Simulation summary

## VSi2 (Fddd), (001) surface, 10.4 Å film
DFT-PBEsol results
remark: doubtful: it includes the strain energy of another functional's geometry
surface energy σ: 2.25 J/m²

## ZrGe2Si3O12 (P1)
DFT-PBEsol results
G_Hill: 17.76 GPa
modulus of elasticity (Hill average): 42.72 GPa
maximum zone-centre vibrational frequency of the computational cell: 1094 cm^-1
isotropic Poisson ratio (VRH): 0.203
longitudinal wave speed cL in a polycrystal: 3.774 km s⁻¹
transverse acoustic velocity vT in polycrystalline form: 2.304 km s⁻¹

## ordered Ge0.8Si0.2 (R-3m), Al incorporated on the Si sublattice, 1 in 14
WC results
remark: doubtful: it includes the strain energy of another functional's geometry
energy of substitution: 0.09 eV

## ordered InTe0.5Se0.5 (P6_3mc), Pb incorporated on the In sublattice (next to 1 In and 3 Te), 1 in 16
DFT (LDA) results
remark: doubtful: it includes the strain energy of another functional's geometry
energy of substitution: 0.99 eV